First-principles data

When CdSiAs2 (I-42d) is measured, the electronic permittivity is 11.6 (in the basal plane). r2SCAN predicts that chalcopyrite CdSiAs2 has a high-frequency dielectric constant ε∞ of 11.32.

r2SCAN gives Na2ZnSnS4 in I-4 a high-frequency dielectric constant ε∞ of 4.41.

r2SCAN gives NaYS2 in R-3m a high-frequency dielectric constant ε∞ of 4.74, a wavenumber of the softest optical phonon of 128 1/cm, a highest Γ-point phonon frequency including LO–TO splitting of 333 1/cm and a vibrational frequency of sodium moving in phase with its own copies of 154 1/cm.

r2SCAN gives iridarsenite (IrAs2) a high-frequency dielectric constant ε∞ of 18.21, a wavenumber of the softest optical phonon of 105 1/cm, a highest Γ-point phonon frequency including LO–TO splitting of 318 1/cm, a largest principal refractive index of 4.42 and a ⟨Z*⟩(Ir) of -5.08 e.

Measurements on O2 Ti1 (rutile, P42/mnm) find an electronic permittivity of 7.37 (weighted mean over directions). r2SCAN predicts that O2 Ti1 in P2/m has a high-frequency dielectric constant ε∞ of 6.37, a wavenumber of the softest optical phonon of -69 1/cm, a highest Γ-point phonon frequency including LO–TO splitting of 882 1/cm, a largest principal value of Z*(Ti) of 7.98 e and a largest principal refractive index of 2.72.

r2SCAN predicts that HgI2-type ZnCl2 has a high-frequency dielectric constant ε∞ of 2.99.

r2SCAN predicts that Ag1 S2 Y1 in R-3m has a high-frequency dielectric constant ε∞ of 6.88.

r2SCAN predicts that Ca1 Ge2 O5 in Pbam has a high-frequency dielectric constant ε∞ of 3.65, a lowest zone-centre optical mode frequency of 122 1/cm and a highest Γ-point phonon frequency including LO–TO splitting of 793 1/cm.

r2SCAN gives Cu3 S2 Tl1 in C2/m a high-frequency dielectric constant ε∞ of 11.52, a lowest zone-centre optical mode frequency of -19 1/cm and a highest Γ-point phonon frequency including LO–TO splitting of 328 1/cm.

r2SCAN predicts that Be1 Mg4 O25 Si10 in Ccc2 has a high-frequency dielectric constant ε∞ of 2.26, a lowest zone-centre optical mode frequency of -10 1/cm and a highest Γ-point phonon frequency including LO–TO splitting of 1276 1/cm.

r2SCAN gives Ni1 O2 Sr1 in Cmcm a high-frequency dielectric constant ε∞ of 4.97, a lowest zone-centre optical mode frequency of -34 1/cm and a highest Γ-point phonon frequency including LO–TO splitting of 622 1/cm.

r2SCAN predicts that Sr2H3I in P-3m1 has a high-frequency dielectric constant ε∞ of 4.22.

r2SCAN gives O6 Sn2 Zr1 in Pnnm a high-frequency dielectric constant ε∞ of 4.25, a lowest zone-centre optical mode frequency of 82 1/cm and a highest Γ-point phonon frequency including LO–TO splitting of 766 1/cm.

r2SCAN gives Cs1 I1 K2 O1 in P4/mmm a high-frequency dielectric constant ε∞ of 3.09.

r2SCAN predicts that BaAg2GeS4 in I222 has a high-frequency dielectric constant ε∞ of 6.04.

r2SCAN gives Ga6Ge2SiS3 in I-42d a high-frequency dielectric constant ε∞ of 10.80, a lowest zone-centre optical mode frequency of 55 1/cm and a highest Γ-point phonon frequency including LO–TO splitting of 401 1/cm.

r2SCAN predicts that langasite-type La3Ga5ZrO14 has a high-frequency dielectric constant ε∞ of 3.87, a lowest zone-centre optical mode frequency of 29 1/cm, a highest Γ-point phonon frequency including LO–TO splitting of 752 1/cm and a mean infrared-active phonon frequency of 38 1/cm.

r2SCAN predicts that Cl2 Mg1 O4 in C2/c has a high-frequency dielectric constant ε∞ of 2.78.

r2SCAN gives Se2 Th1 in Pnma a high-frequency dielectric constant ε∞ of 9.79, a wavenumber of the softest optical phonon of 38 1/cm, a highest Γ-point phonon frequency including LO–TO splitting of 226 1/cm, a total bandwidth of hyperbolic dispersion of 143 1/cm and a lowest IR-active phonon frequency of 58 1/cm.

r2SCAN predicts that B5 C1 Rb1 in Pmc2_1 has a high-frequency dielectric constant ε∞ of 5.94, a lowest zone-centre optical mode frequency of 141 1/cm and a highest Γ-point phonon frequency including LO–TO splitting of 1193 1/cm.

r2SCAN gives As2 N3 O10 Y5 in C2/m a high-frequency dielectric constant ε∞ of 4.00.

HSE06 gives Cu1 Li1 O6 Ta2 in R3 a high-frequency dielectric constant ε∞ of 5.01, a lowest zone-centre optical mode frequency of 79 1/cm and a highest Γ-point phonon frequency including LO–TO splitting of 916 1/cm.

r2SCAN predicts that Y2Ti3WO12 in P21/c has a high-frequency dielectric constant ε∞ of 5.43, a wavenumber of the softest optical phonon of 71 1/cm and a highest Γ-point phonon frequency including LO–TO splitting of 900 1/cm.

r2SCAN predicts that LiBF4 in Pnma has a high-frequency dielectric constant ε∞ of 1.81, a wavenumber of the softest optical phonon of -102 1/cm and a highest Γ-point phonon frequency including LO–TO splitting of 1191 1/cm.